sapphire (Al<sub>2</sub>O<sub>3</sub>), Zn-La pair (Zn<sub>Al</sub>–La<sub>Al</sub>), charge 0, spin 1/2, about C1 symmetry, nucleus: Al with 6 O at 1.85 to 1.98 Å, 1.85 Å from the atom with the most spin | HSE (remark: the sign means little, as η is near 1) | ²⁷Al quadrupolar coupling constant: 2.50 MHz | EFG asymmetry parameter η: 0.90
Al1 N1, Sc-S pair (Sc<sub>Al</sub>–S<sub>N</sub>), charge 0, spin 1/2, about Cs symmetry, nucleus: Al with 4 N at 1.85 to 1.95 Å, 2.81 Å from the atom with the most spin | PBEsol on HSE06 geometries | ²⁷Al quadrupolar coupling constant: 3.27 MHz | Voronoi spin population of the atom: 0.018 electrons